When NaAg<sub>2</sub>AlF<sub>6</sub> (No. 225) is calculated with RPA@r2SCAN, the enthalpy of formation is -2.58 eV/atom.
When TaCo (No. 221) is calculated with RPA@PBEsol (remark: not the ground state; doubtful: it includes the strain energy of another functional's geometry), the enthalpy of formation is -0.10 eV/atom.
When LaIr<sub>2</sub>Sn<sub>2</sub> (No. 139) is calculated with optB86b-vdW (remark: doubtful: it includes the strain energy of another functional's geometry), the enthalpy of formation is -0.52 eV/atom.
When Ag<sub>4</sub>Au<sub>5</sub>Cu (No. 10) is calculated with PET-OMat-S (machine-learned potential), the enthalpy of formation is -0.06 eV/atom.
When CuAgZnSiSe2Te2 (C2) is calculated with DFT (PBEsol), the enthalpy of formation is -0.21 eV/atom.
We ran rVV10 on RuN<sub>3</sub>O<sub>3</sub>I (No. 186) and found that its enthalpy of formation is -0.19 eV/atom.
We ran DFT-LDA on Cu2GeAs2 (I-42d) and found that its enthalpy of formation is 0.27 eV/atom.
We ran AM05 on Li<sub>4</sub>Ba<sub>2</sub>SrCaBi<sub>4</sub> (No. 12) (remark: doubtful: it includes the strain energy of another functional's geometry) and found that its enthalpy of formation is -0.89 eV/atom.